Formula, Space group, Theory, Formation energy [eV/atom], experimental value
LaB2C4, "Pmma, orthorhombic", DFT-r2SCAN, -0.3, -
ScS, "P6_3/mmc, hexagonal", DFT-r2SCAN, -2.1, "ScS (NaCl type, Fm-3m): formation enthalpy -413 kJ/mol (298 K)"
In2AsSeI, "Pmn2_1, orthorhombic", r2SCAN+rVV10, -0.5, -
WMnP2, P63/mmc, DFT-r2SCAN, -0.5, -
RbYI3, P6322, r2SCAN+rVV10, -1.5, -
TiHg, "P4/nmm, tetragonal", DFT-PBEsol, -0.1, -
ZnSi5P4, I4/m, DFT-r2SCAN, 0.2, -
TlInCl2, Pmmn, r2SCAN+rVV10, -1.1, -
LaMgHg, P-62m, DFT-r2SCAN, -0.5, -
SbPO4, "P2_1/m, monoclinic", DFT-r2SCAN, -2.0, -
LuAl2, "P6/mmm, hexagonal", r2SCAN+rVV10, -0.5, -
pyrite-type CdO2, -, DFT-HSE06, -0.5, -
K2HgTe2, I4/mmm, r2SCAN+rVV10, -0.8, -
Mg4HfAl3B4, "P-6m2, hexagonal", DFT-r2SCAN, -0.2, -
NaHg, "I4/mmm, tetragonal", DFT-PBEsol, -0.2, NaHg (Cmcm): formation enthalpy -42.6 kJ/mol (298 K)
Li2Ge3SiTe5, "P3m1, trigonal", r2SCAN+rVV10, -0.2, -
KZn2O(BO3), "R3, rhombohedral", DFT-r2SCAN, -2.0, -
Li4Mg2GaAl, P-4m2, DFT-r2SCAN, -0.2, -
NaNbS2, P-6m2, r2SCAN+rVV10, -1.4, -
Ca3Ag3TlP2, P-62m, DFT-PBEsol, -0.6, -
CeRuC2, "Cmcm, orthorhombic", DFT-r2SCAN, -0.3, -
ZnAl2SnAs4, "I-4, tetragonal", DFT-r2SCAN, -0.4, -
ordered Sb2Te1.5Se1.5, "Cm, monoclinic", rev-vdW-DF2, -0.2, -
Cs2SnO2, "P2_12_12_1, orthorhombic", r2SCAN+rVV10, -1.6, -